Formula & Symmetry & System & Theory & Remark & Result \\
\hline
ordered PtNiGe$_{0.5}$Si$_{0.5}$ & P4mm & neutral point defect Ni$_{Pt}$ (next to 1 Ge, 4 Ni, 4 Pt and 4 Si), calculated in a cell of 24 atoms & r²SCAN & - & average DOS within approximately ±0.4 eV of the Fermi level 0.215 states/eV per atom \\
HfMoN$_2$(100) surface & Pnma & film 8.1 angstroms in thickness & BLYP & - & average DOS within approximately ±0.2 eV of the Fermi level 0.402 states/eV per atom \\
Hf$_4$Zr$_3$N$_8$ & C2/m & neutral point defect Va$_{N}$ (next to 2 Hf and 3 Zr), 30-atom cell, chemical potentials of the pure elements & GAM & doubtful: it includes the strain energy of another functional's geometry & defect formation enthalpy ΔH$_f$ 2.22 eV \\
V$_3$W & Fm-3m & - & BEEF-vdW & - & average DOS within approximately ±0.4 eV of the Fermi level 1.389 states/eV per atom \\
Mn2Fe2Co & I4/mmm & - & vdW-DF2 & - & average DOS within approximately ±0.4 eV of the Fermi level 1.324 states/eV per atom; spin polarization around the Fermi energy 13.42 %; maximum local spin moment 2.463 μB \\
CdHgZn3Te5 & Cm & - & PET-OMAD-S (machine-learned potential) & - & G$_{VRH}$ 18.27 GPa; Young's modulus (Voigt–Reuss–Hill average) 48.23 GPa; Poisson's ratio (Voigt–Reuss–Hill average) 0.320; aggregate compressional wave velocity V$_P$ 3.317 km s⁻¹; isotropic aggregate V$_S$ 1.708 km s⁻¹; elastic Debye temperature θ$_D$ 182.4 K \\
Zr$_2$NiGeSi & C2/m & - & HSE06 & - & calculated band gap 0.00 eV \\
BaPdO$_3$(11-20) surface & P6$_3$mc & film 11.3 angstroms in thickness & mBEEF & - & E$_{vac}$ − E$_{CBM}$ 3.42 eV \\